Calculated properties

- ε-Ag3Sn (space group Pmmn): DFT-r2SCAN calculated E_gap 0.00 eV [experiment: band gap 0 eV (a metal, no gap)]
- Sc4In2O9 (space group P-3c1): DFT-HSE06 calculated E_gap 5.47 eV
- Mn5Ga2Si (space group C2/m): DFT-r2SCAN calculated E_gap 0.00 eV
- Sb2TeSe2 (space group R3m): DFT-HSE06 calculated E_gap 0.49 eV